Calculated properties

| formula | symmetry | method | net magnetic moment μ [Bohr magnetons per atom] |
|---|---|---|---|
| Sc<sub>2</sub>TiO<sub>5</sub> | Cmc2<sub>1</sub> | r2SCAN+U+rVV10 | 0.0 |